DFT results

We ran DFT-r2SCAN on Mn2Bi3 [R-3c] and found that its number of electrons in occupied 3d states per Mn atom is 5.5, its centroid of the occupied Mn 3d PDOS (E_F = 0) is -3.21 eV, its number of electrons in occupied 6s states per Bi atom is 1.9, its centroid of the occupied Bi 6s PDOS (E_F = 0) is -10.96 eV, its number of electrons in occupied 6p states per Bi atom is 3.5 and its centroid of the occupied Bi 6p PDOS (E_F = 0) is -2.59 eV.
We ran DFT-r2SCAN on Rh7 Sn2 Sr3 [R-3m, No. 166] and found that its Bader partial charge averaged over Sr sites is 1.32 e, its Bader partial charge averaged over Rh sites is -0.71 e and its Bader partial charge averaged over Sn sites is 0.50 e.